Computed values

compound & symmetry & method & remark & highest phonon wavenumber at q = 0 (without LO–TO splitting) [cm^-1] \\
\hline
Co4Pt3 & I4/mmm, No. 139 & EAM (force field) & without LO-TO splitting & 277 \\